Compound, System, Method, Remark, Energy of the segregated solute minus that of the solute on an interstitial site in bulk Al [eV]
O-doped Al Σ5 (310)[001] symmetric tilt grain boundary (fcc), "most stable interstitial site, one solute atom per 1.01 nm²", r2SCAN meta-GGA, this method missed its lab check, -0.20